DFT results

RPBE predicts that W2V (Fmmm, orthorhombic) ((001) plane strained biaxially by +1.6%, remaining dimensions unchanged) has a density of states N(E) averaged over approximately E_F ± 0.2 eV of 0.617 states/eV per atom, a mean Fermi speed of 5.500 10⁵ m/s, a strain energy per atom of 13.47 meV atom⁻¹ and a mean biaxial stress (tension positive) of 8.611 GPa.
PBE+U gives Sr3FeTa2O9 (C2) a net magnetic moment μ of 0.27 μ_B/atom.